{"formula": "clean Ru(0001) surface", "case": "triisobutylaluminium adsorbed on a full inhibitor layer of butanethiol (bound by BuSH → C4H9S* + ½ H2; 5.7 per nm²), less one molecule per cell,, 1.57 nm² surface unit cell", "xc": "r²SCAN+rVV10", "minimum interatomic distance between Al of the adsorbed molecule and H of the inhibitor layer [angstrom]": 2.79, "height of the precursor Al atom above the topmost heavy atom of the undisturbed layer [angstrom]": 0.8, "adsorbate net charge from Bader analysis [e]": -0.01}